Simulation summary

Calculations on BaCa5 [P-62m] with r²SCAN yield a volume of 47 Å³/atom. With r²SCAN, we obtain for TiCr2B2 [I4/mmm] (remark: elastically unstable) an elastic constant (C11) of 299 GPa, an elastic constant (C12) of 330 GPa, an elastic constant (C13) of 127 GPa, an elastic constant (C33) of 574 GPa, an elastic constant (C44) of 188 GPa and an elastic constant (C66) of 212 GPa.